Calculated properties

r²SCAN ΔSCF on r²SCAN+rVV10 geometries gives a C atom (in C5H2F6O2; bonded to 2 C and O) of reacted hexafluoroacetylacetone (enol) (inserted into a surface Si-Si bond) on (NH2 + H)/Si(100)-(2×1) (one pair per dimer, all NH2 on one side of the row) (coverage 0.85 per nm²) (remark: not checked against measurements; other products may be lower) an initial-state part of the C 1s shift (relative to C bonded to O and 2 C in gaseous Hhfac, 1.31, 1.36 and 1.52 Å from its heavy neighbours) of -1.58 eV.